* Nb4Rh4Bi3Sb [P-43m]: DFT-HSE06 density of electronic states g(E) within roughly 0.4 eV on either side of the Fermi level 0.450 states/eV per atom, spin polarisation near the Fermi level 65.85 %, largest local spin magnetic moment μ$_{spin}$ 1.671 μB
* VZr$_{5}$C$_{6}$ [P$\bar{3}$m1], in the Ta$_{5}$VC$_{6}$ lattice: DFT (LDA) density of electronic states g(E) within roughly 0.4 eV on either side of the Fermi level 0.259 states/eV per atom